Computed values

With r2SCAN with HSE06 band edges, we obtain for a native Mg interstitial in orthorhombic MgCaGe in Pnma, No. 62 (at the allowed chemical potentials that minimize its formation energy) (remark: further charges may be stable) a formation energy with the Fermi level at midgap of 2.93 eV.
Calculations on tetragonal Au2GdSi2 (101) in I4/mmm, No. 139 (terminated by a half-occupied layer of Gd over Au) with r2SCAN yield a work function of 3.38 eV.
Calculations on Mg on the Ga site in rhombohedral AlGa3O6 in R-3, No. 148 (direct coordinates 0 0 0.18, Wyckoff symbol 6c) with HSE06 (remark: further charges may be stable) yield a trap level E_t − E_v (2+/1+) of 0.42 eV, a trap depth E_c − E_t (2+/1+) of 4.86 eV, a trap level E_t − E_v (1+/1-) of 0.80 eV and a trap depth E_c − E_t (1+/1-) of 4.49 eV.
With r2SCAN, we obtain for the (Ca_Ga + Ga_Ca) defect complex in hexagonal GaCa6N5 in P6_3/mcm, No. 193 (charge: 0) an energy required to interchange two atoms on nearby lattice sites of 3.09 eV.
With HSE06, we obtain for interstitial H in 3R-CuLaO2 (remark: further charges may be stable) a trap level E_t − E_v (1+/1-) of 2.25 eV and a trap depth E_c − E_t (1+/1-) of 1.62 eV.
Calculations on Mn migration by the interstitial mechanism in Si2N2O in Cmc21 (orthorhombic, charge 0, unpaired electrons: 3) with HSE06 (remark: In HSE06 the form with 5 unpaired electrons is 0.12 eV lower, and its own barrier is 0.47 eV) yield a migration energy along [0 0 1] of 0.51 eV.
With r2SCAN+U, we obtain for monoclinic V2GaO5 (001) in C2/c, No. 15 (terminated by a half-occupied layer of V over O) a surface energy σ of 0.96 J/m^2.
With r2SCAN+rVV10, we obtain for monoclinic NbS4 (11-1) in C2/c, No. 15 (terminated by 3 S over S, from the bulk band edges) an electron affinity (EA) of 3.76 eV.
Calculations on monoclinic FeMnBaF7 (10-2) in P2_1/c, No. 14 (terminated by F over F, F and F, from the bulk band edges) with HSE06 yield an electron affinity (EA) of 4.31 eV.
With r2SCAN, we obtain for rhombohedral IrSr4O6 (10-11) in R-3c, No. 167 (terminated by O over 2 Sr, from the bulk band edges) an E_vac − E_VBM of 2.13 eV.
Calculations on monoclinic CuMnP2O8 (011) in P2_1/m, No. 11 (terminated by O over Cu and O) with r2SCAN yield an outward displacement of the outermost O atoms relative to the slab centre of -0.72 angstrom.
Calculations on C on As's site in AgGa2AsSe2 in I-4m2 with r2SCAN+rVV10 with HSE06 band edges yield a trap level E_t − E_v (0/1-) of 0.06 eV and a trap depth E_c − E_t (0/1-) of 0.86 eV.
With r2SCAN, we obtain for orthorhombic AgDySe2 (001) in P2_12_12_1, No. 19 (terminated by Se over DyAg, Se and Se) (remark: 4f levels left out) an isotropic part of the surface stress tensor (positive for tension) of 0.3 N/m.
Calculations on monoclinic Zr2ZnAg2F14 (100) in C2/m, No. 12 (terminated by F (out of AgF3) over AgF2 (out of AgF3) and Zr, from the bulk band edges) with HSE06 yield an electron affinity (EA) of 6.42 eV.
With r2SCAN+rVV10 with HSE06 band edges, we obtain for C on As's site in LaAs2 in P21/c (site 4e at 0.28 0.62 0.45, in the growth that favours it most) a formation energy with the Fermi level at midgap of 3.65 eV.
With r2SCAN, we obtain for a (311) slab of orthorhombic gadolinium copper oxide (Gd2CuO4) in Cmce, No. 64 (terminated by a half-occupied layer of O over 2 O and Gd2O) a surface energy σ of 1.07 J/m^2.
Calculations on rhombohedral Mn2La3Sb3O14 (10-14) in R-3m, No. 166 (terminated by a half-occupied layer of O over 2 O and LaMn2Sb, from the bulk band edges) with HSE06 yield an E_vac − E_VBM of 5.55 eV.
With r2SCAN, we obtain for orthorhombic Sn2Zn3Ru2 (101) in Pnma, No. 62 (terminated by Zn over Ru) an outward displacement of the outermost Zn atoms relative to the slab centre of -0.51 angstrom.
Calculations on interstitial Mn in orthorhombic hafnium dioxide (HfO2) in Pca2_1, No. 29 with HSE06 yield a trap level E_t − E_v (4+/3+) of 1.67 eV, a trap depth E_c − E_t (4+/3+) of 4.41 eV, a trap level E_t − E_v (3+/2+) of 2.53 eV, a trap depth E_c − E_t (3+/2+) of 3.55 eV, a trap level E_t − E_v (2+/1+) of 3.69 eV and a trap depth E_c − E_t (2+/1+) of 2.39 eV.
Calculations on tetragonal Ir2ScY (100) in P4/mmm, No. 123 (terminated by a half-occupied layer of YSc over 2 Ir) with r2SCAN yield a surface energy σ of 2.22 J/m^2.
With r2SCAN, we obtain for orthorhombic Sc3As2 (100) in Pnma, No. 62 (terminated by Sc over As and Sc) an outward displacement of the outermost Sc atoms relative to the slab centre of -0.20 angstrom.
With r2SCAN, we obtain for tetragonal Al8Fe4Zr (101) in I4/mmm, No. 139 (terminated by Al over ZrFe2Al2) a work function of 4.23 eV.
With r2SCAN on a learned potential's paths, we obtain for N_i migration in γ′-PdFe3N (path: the easiest) a migration barrier of 1.33 eV.
With r2SCAN+U, we obtain for a chemically disordered alloy of LaTixGa1−xO3 (x = 0.5) in Pnma, No. 62 a mean nearest-neighbor Ti–O bond distance of 2.04 angstrom and a mean nearest-neighbor Ga–O bond distance of 2.00 angstrom.